Simulation summary

r2SCAN+rVV10 gives MnMg4Te5 (I-4, No. 82) (temp. 300 K) a 50% quantile of the κ_L-weighted phonon frequency distribution for a 100 nm grain size of 45 cm^-1 and a 90% quantile of the κ_L-weighted phonon frequency distribution for a 100 nm grain size of 83 cm^-1.
r2SCAN+rVV10 predicts that BaAl2S4 (I422) (at 300 K) has a 50% quantile of the κ_L-weighted phonon frequency distribution for a 100 nm grain size of 92 cm^-1 and a 90% quantile of the κ_L-weighted phonon frequency distribution for a 100 nm grain size of 274 cm^-1.
DFT-r2SCAN predicts that KMnP (P4/nmm) has a F_vib including zero-point energy at 50 K of 33 meV per atom, a F_vib including zero-point energy at 100 K of 29 meV per atom, a F_vib including zero-point energy at 200 K of 12 meV per atom, a F_vib including zero-point energy at 298 K of -16 meV per atom, a F_vib including zero-point energy at 600 K of -145 meV per atom and a F_vib including zero-point energy at 1000 K of -375 meV per atom.
r2SCAN+U predicts that NiAc2O4 (I4/mmm, No. 139) (temp. 300 K) has a phononic part of the thermal conductivity for heat flow along the crystallographic a axis of 3.1 W/m·K, a lattice thermal conductivity along [010] of 3.1 W/m·K and a κ_L along c of 3.1 W/m·K.